DFT results

* α-quartz SiO2 in P3221, sulfur-gallium pair (SO–GaSi), charge +1, atom: Ga with 3 O at 1.75 to 2.06 Å and 1 S at 2.34 Å, part of the defect: r2SCAN Bader charge of Ga (ground state) 1.83 e
* wurtzite CoO(0001) with 5.7 bridging OH per nm² (a model of native cobalt oxide), bis(ethylcyclopentadienyl)ruthenium adsorbed on a full inhibitor layer of acetic acid (bound by AcOH + OH* → C2H3O2* + H2O; 5.7 per nm²), 1.40 nm² cell: HSE06-D3(BJ)//r2SCAN+rVV10 (remark: not checked against measurements) molecular adsorption energy (negative if bound) -0.64 eV
* Cl on the Mo site at the coincidence interface between tetragonal MoSi2(110) and Ta-terminated TaN(0001) in the WC structure, one solute atom per 0.71 nm², matched at 4:9 surface cells, rotated by 0.1°, TaN strained by 2.8% and 2.5%: r2SCAN (remark: not checked against measurements; an idealized interface, with no sites tried inside the TaN) segregation energy from a substitutional site in bulk MoSi2 (negative if bound) (most stable site) -3.31 eV
* amorphous-phase InGaZnO4, Ga atom (bonded to 4 O; 3.88 Å from the defect) at an O vacancy holding one H (charge -1; as H on metal; the missing O was bonded to 3 In and 1 Zn; nearest metals Zn at 1.5 Å, Zn at 1.7 Å, Zn at 1.8 Å, Zn at 2.4 Å and Zn at 3.2 Å): LAK on r2SCAN geometries (remark: such values missed their lab check; a learned potential made the glass; metals trap two of the electrons, and in HSE06 such forms are almost never as stable as charge +1; includes a lasting rearrangement of the glass) quadrupole coupling C_Q of ⁷¹Ga -9.3 MHz
* polar orthorhombic ZrO2 whose cation sites are 3.12% Gd and 3.12% Sc, with 1.56% of the O sites vacant to compensate, stress-free, one quasi-random Zr30GdScO63 cell, uniform polarization reversal through the tetragonal structure: PBEsol (remark: the same calculation in r2SCAN+rVV10 missed its lab check; real films switch at far lower fields) intrinsic coercive field from the path's steepest slope (forward) 8.3 MV/cm, intrinsic coercive field from the path's steepest slope (backward) 7.2 MV/cm
* TiN(100) (clean surface), reaction [C2H2N3]* + MoCl5 → Cl* + [C2H2N3]MoCl4* at a full inhibitor layer of 1,2,4-triazole (bound by triazole → C2H2N3* + ½ H2; 5.6 per nm²), 1.78 nm² cell: rev-vdW-DF2//r2SCAN+rVV10 (remark: not checked against measurements; from a constrained structure, not a true saddle) transition-state energy (relative to the separated reactants) 3.73 eV
* Si2N2O in Cmc21, substitutional copper on the silicon site (CuSi), charge -1, spin 1, about C1 symmetry, nucleus: Cu with 1 O at 1.82 Å and 3 N at 1.87 to 1.91 Å, part of the defect and with the most spin: DD-PBE0 on HSE06 geometries (remark: transition-metal guests' couplings missed their lab check; the orbital term is left out, and may be large) axial ⁶³Cu hyperfine coupling b (A∥ = a + 2b) -37.8 MHz
* an O vacancy with added 2 H near the interface of amorphous HfO2 on amorphous InGaZn4O7, 0.2 Å into the amorphous HfO2 from interface 1: HISS (remark: one site in one model; not checked against measurements) binding energy (positive if bound) relative to 2 free H atoms (charge 0 before and after) 5.75 eV
* B segregated at the Σ5 (310)[001] symmetric tilt grain boundary in fcc Cu, most stable interstitial site, one solute atom per 0.81 nm²: r2SCAN (remark: this method missed its lab check) segregation energy from an interstitial site in bulk Cu (negative if bound) -1.65 eV
* ZnO, substitutional cobalt on the zinc site (CoZn), charge +1, spin 2, about Cs symmetry, nucleus: Co with 4 O at 1.86 to 1.89 Å, part of the defect and with the most spin: PBEsol on HSE06 geometries (remark: not a gapped ground state in this method) net spin on the atom (in its Voronoi cell) 2.859 electrons
* hexagonal La2O3 in P-3m1, interstitial H, charge +1: r2SCAN (remark: such values missed their lab check) initial-state O 1s binding-energy shift from the perfect crystal (mean over 2 atoms 4.7 Å from the defect's centre) 0.21 eV, initial-state O 1s binding-energy shift from the perfect crystal (one atom 5.0 Å from the defect's centre) 0.19 eV
* Al7BN8 in Cm, Mg on Al's site, an ordered alloy, on the 4b site with 4 N neighbours at a mean 1.90 Å: HSE06 (remark: the host's gap may be too narrow; not checked against measurements) transition level above valence band (+2/+1) 1.07 eV, transition level below conduction band (+2/+1) 3.99 eV, transition level above valence band (+1/-1) 1.14 eV, transition level below conduction band (+1/-1) 3.92 eV